* hexagonal InN (P63mc) in which Si substitutes for 2.78% of the In (dopant concentration 8.9×10²⁰ cm⁻³), neutral dopants arranged periodically, fixed undoped r2SCAN cell, without spin-orbit interaction: TASK on r2SCAN geometries (remark: not checked against measurements) band velocity relative to the undoped band's (corrected for the array's band folding, at the Fermi surface) 0.99, spectral weight kept by the unfolded band (at the Fermi surface) 96 %, share of the band on Si (at the Fermi surface) 0.7 %, share of the band on the replaced atom before doping (at the Fermi surface) 1.1 %
* P63mc AlN containing 3.0×10²¹ cm⁻³ of O_N substitutional defects (6.25% of N sites), neutral dopants arranged periodically, fixed undoped r2SCAN cell, without spin-orbit interaction: TASK on r2SCAN geometries (remark: not checked against measurements; its carriers are neither clearly free nor bound) band velocity relative to the undoped band's (corrected for the array's band folding, conduction band, at the level that one electron per dopant would reach) 0.98, spectral weight kept by the unfolded band (conduction band, at the level that one electron per dopant would reach) 88 %, share of the band on O (conduction band, at the level that one electron per dopant would reach) 4.9 %, share of the band on the replaced atom before doping (conduction band, at the level that one electron per dopant would reach) 1.2 %